cubic VCoGe (F-43m, #216) / HSE06 hybrid DFT / elastic constant C44 102.8 GPa / Poisson's ratio (Hill average) 0.288 / longitudinal speed of sound in a polycrystal 6.743 km/s / transverse speed of sound in a polycrystal 3.678 km/s / elastic Debye temperature 514.0 K
tetragonal In<sub>6</sub>AlAs<sub>7</sub> (I-4m2, #119) / DFT (PBEsol) / elastic constant C44 36.73 GPa / Poisson's ratio (Hill average) 0.292 / Vickers hardness (empirical estimate) 4.191 GPa / longitudinal speed of sound in a polycrystal 4.193 km/s / transverse speed of sound in a polycrystal 2.272 km/s / elastic Debye temperature 250.5 K
TiIrAg2 (P4/mmm) / PET-OMat-S (machine-learned potential) / elastic constant C44 54.55 GPa / Poisson's ratio (Hill average) 0.349
hexagonal Y<sub>3</sub>PdAl<sub>3</sub>Si<sub>2</sub> (P-62m, #189) / PET-OMat-S (machine-learned potential) / elastic constant C44 80.24 GPa / Poisson's ratio (Hill average) 0.227 / longitudinal speed of sound in a polycrystal 6.040 km/s / transverse speed of sound in a polycrystal 3.591 km/s / elastic Debye temperature 439.6 K
hexagonal Ca<sub>3</sub>CuAl<sub>3</sub>Sn<sub>2</sub> (P-62m, #189) / PET-OMAD-S (machine-learned potential) / elastic constant C44 50.82 GPa / Poisson's ratio (Hill average) 0.219 / longitudinal speed of sound in a polycrystal 4.999 km/s / transverse speed of sound in a polycrystal 3.000 km/s / elastic Debye temperature 352.4 K
hexagonal LiIBr2 (P63/mmc, No. 194) / rev-vdW-DF2 / elastic constant C44 -4.59 GPa
rhombohedral KBrCl<sub>2</sub> (R-3m, #166) / HSE06 hybrid DFT / elastic constant C44 5.64 GPa
TiPtPdZn (I-4m2) / PET-OMat-S (machine-learned potential) / elastic constant C44 88.23 GPa / Poisson's ratio (Hill average) 0.329 / longitudinal speed of sound in a polycrystal 4.821 km/s / transverse speed of sound in a polycrystal 2.436 km/s / elastic Debye temperature 330.1 K
BaSrPF (P4/nmm) / DFT (PBEsol) / elastic constant C44 -1.49 GPa
trigonal Cu<sub>3</sub>Rh<sub>2</sub>Pt (P3m1, #156) / SevenNet-l3i5 (machine-learned potential) / elastic constant C44 51.80 GPa / Poisson's ratio (Hill average) 0.360 / longitudinal speed of sound in a polycrystal 4.809 km/s / transverse speed of sound in a polycrystal 2.252 km/s / elastic Debye temperature 316.6 K
TaV2N3 (R32) / PET-OMat-S (machine-learned potential) / elastic constant C44 204.1 GPa / Poisson's ratio (Hill average) 0.226 / longitudinal speed of sound in a polycrystal 8.220 km/s / transverse speed of sound in a polycrystal 4.893 km/s / elastic Debye temperature 762.9 K
tetragonal ZnHgS<sub>2</sub> (I-42d, #122) / Stillinger-Weber (force field) / elastic constant C44 27.31 GPa / highest zone-centre vibration of the computed cell 448.8 cm⁻¹ / Poisson's ratio (Hill average) 0.360 / longitudinal speed of sound in a polycrystal 4.148 km/s / transverse speed of sound in a polycrystal 1.939 km/s / elastic Debye temperature 230.8 K
rhombohedral KNa<sub>2</sub>Au<sub>3</sub>BiSb (R3m, #160) / DFT-LDA / elastic constant C44 21.32 GPa / Poisson's ratio (Hill average) 0.288 / longitudinal speed of sound in a polycrystal 2.625 km/s / transverse speed of sound in a polycrystal 1.433 km/s / elastic Debye temperature 163.7 K
tetragonal NaSr<sub>2</sub>SbO (P4/mmm, #123) / MACE-MPA-0 (machine-learned potential) / elastic constant C44 32.45 GPa / Poisson's ratio (Hill average) 0.217 / longitudinal speed of sound in a polycrystal 4.377 km/s / transverse speed of sound in a polycrystal 2.632 km/s / elastic Debye temperature 296.5 K
rhombohedral BeMg<sub>3</sub>S<sub>3</sub>Se (R3m, #160) / PET-OMat-S (machine-learned potential) / elastic constant C44 14.05 GPa / Poisson's ratio (Hill average) 0.355 / longitudinal speed of sound in a polycrystal 5.714 km/s / transverse speed of sound in a polycrystal 2.708 km/s / elastic Debye temperature 324.8 K
cubic ScMnFe<sub>4</sub> (F-43m, #216) / DFT (PBEsol) / elastic constant C44 96.34 GPa / largest spin moment on one atom 3.227 μB / Poisson's ratio (Hill average) 0.290 / longitudinal speed of sound in a polycrystal 6.324 km/s / transverse speed of sound in a polycrystal 3.439 km/s / elastic Debye temperature 492.3 K
rhombohedral CuAl<sub>4</sub> (R-3m, #166) / EAM (force field) / elastic constant C44 29.69 GPa / Poisson's ratio (Hill average) 0.336 / longitudinal speed of sound in a polycrystal 5.960 km/s / transverse speed of sound in a polycrystal 2.961 km/s / elastic Debye temperature 394.7 K
rhombohedral Ga<sub>3</sub>AlBAs<sub>5</sub> (R3m, #160) / DFT (PBEsol) / elastic constant C44 41.54 GPa / Poisson's ratio (Hill average) 0.252 / Vickers hardness (empirical estimate) 6.876 GPa / longitudinal speed of sound in a polycrystal 5.272 km/s / transverse speed of sound in a polycrystal 3.035 km/s / elastic Debye temperature 364.4 K
trigonal HgCd<sub>2</sub>S<sub>2</sub>Te (P3m1, #156) / Stillinger-Weber (force field) / elastic constant C44 24.17 GPa / Poisson's ratio (Hill average) 0.294 / longitudinal speed of sound in a polycrystal 3.762 km/s / transverse speed of sound in a polycrystal 2.031 km/s / elastic Debye temperature 223.5 K
tetragonal CdSn<sub>4</sub>S<sub>5</sub> (I4, #79) / r2SCAN meta-GGA (remark: doubtful: this method may have relaxed the cell to another structure than the given one) / elastic constant C44 -4.48 GPa
tetragonal LiBaSF (P4/nmm, #129) / PET-MAD-S 1.6 (machine-learned potential) / elastic constant C44 33.18 GPa / Poisson's ratio (Hill average) 0.249 / longitudinal speed of sound in a polycrystal 4.581 km/s / transverse speed of sound in a polycrystal 2.650 km/s / elastic Debye temperature 323.3 K
tetragonal MgZn<sub>2</sub>WAs<sub>4</sub> (I-42m, #121) / PET-OMat-S (machine-learned potential) / elastic constant C44 18.59 GPa / Poisson's ratio (Hill average) 0.363 / longitudinal speed of sound in a polycrystal 3.788 km/s / transverse speed of sound in a polycrystal 1.758 km/s / elastic Debye temperature 202.6 K
tetragonal Au<sub>2</sub>CuAl (P4/mmm, #123) / PET-OMAD-S (machine-learned potential) / elastic constant C44 60.95 GPa / Poisson's ratio (Hill average) 0.408 / longitudinal speed of sound in a polycrystal 3.634 km/s / transverse speed of sound in a polycrystal 1.433 km/s / elastic Debye temperature 196.4 K
tetragonal MgGeP<sub>2</sub> (magnesium germanium phosphide) (I-42d, #122) / r2SCAN meta-GGA / elastic constant C44 51.34 GPa / Poisson's ratio (Hill average) 0.288 / longitudinal speed of sound in a polycrystal 6.325 km/s / transverse speed of sound in a polycrystal 3.452 km/s / elastic Debye temperature 409.1 K
rhombohedral Zn<sub>7</sub>S<sub>2</sub>Se<sub>3</sub>Te<sub>2</sub> (R3m, #160) / PET-OMAD-S (machine-learned potential) / elastic constant C44 23.37 GPa / Poisson's ratio (Hill average) 0.304 / longitudinal speed of sound in a polycrystal 4.292 km/s / transverse speed of sound in a polycrystal 2.277 km/s / elastic Debye temperature 266.5 K
tetragonal RbLiHgSe<sub>2</sub> (I-4m2, #119) / PET-OMAD-S (machine-learned potential) / elastic constant C44 8.80 GPa / Poisson's ratio (Hill average) 0.281 / longitudinal speed of sound in a polycrystal 2.642 km/s / transverse speed of sound in a polycrystal 1.458 km/s / elastic Debye temperature 163.3 K
tetragonal Lu<sub>4</sub>Ir<sub>2</sub>AgAuC<sub>2</sub> (I4/mmm, #139) / MACE-MPA-0 (machine-learned potential) / elastic constant C44 36.33 GPa / Poisson's ratio (Hill average) 0.344 / longitudinal speed of sound in a polycrystal 3.922 km/s / transverse speed of sound in a polycrystal 1.910 km/s / elastic Debye temperature 242.7 K
trigonal TiTa<sub>2</sub>CN<sub>2</sub> (P3m1, #156) / PET-OMat-S (machine-learned potential) / elastic constant C44 100.0 GPa / Poisson's ratio (Hill average) 0.270 / longitudinal speed of sound in a polycrystal 6.487 km/s / transverse speed of sound in a polycrystal 3.640 km/s / elastic Debye temperature 545.0 K
BeCdSi2P4 (I-4) / PET-OMat-S (machine-learned potential) / elastic constant C44 64.71 GPa / highest zone-centre vibration of the computed cell 516.9 cm⁻¹ / Poisson's ratio (Hill average) 0.247 / longitudinal speed of sound in a polycrystal 6.755 km/s / transverse speed of sound in a polycrystal 3.913 km/s / elastic Debye temperature 483.1 K
tetragonal CaZr<sub>2</sub>Pt<sub>2</sub> (I4/mmm, #139) / PET-OMAD-S (machine-learned potential) / elastic constant C44 22.36 GPa / Poisson's ratio (Hill average) 0.367 / longitudinal speed of sound in a polycrystal 4.142 km/s / transverse speed of sound in a polycrystal 1.901 km/s / elastic Debye temperature 225.5 K
PbZnS2 (R-3m) / DFT-LDA / elastic constant C44 37.56 GPa / Poisson's ratio (Hill average) 0.344 / longitudinal speed of sound in a polycrystal 4.133 km/s / transverse speed of sound in a polycrystal 2.016 km/s / elastic Debye temperature 249.7 K
Ge5STe4 (R-3m) / MACE-MPA-0 (machine-learned potential) / elastic constant C44 50.91 GPa / Poisson's ratio (Hill average) 0.247 / longitudinal speed of sound in a polycrystal 3.990 km/s / transverse speed of sound in a polycrystal 2.313 km/s / elastic Debye temperature 259.2 K